Calculated properties

According to DFT-PBE, Ga3Al2PAs4 (#8) has a volume of 23 Å³/atom.
According to DFT-PBEsol, AlInN2 (#10) has a volume of 11 Å³/atom.
At the MACE-MPA-0 (machine-learned potential) level, Ta3SiC4 (#215) shows a volume of 13 Å³/atom.
According to DFT-PBEsol, CdCoO2 (#166) has a volume of 11 Å³/atom.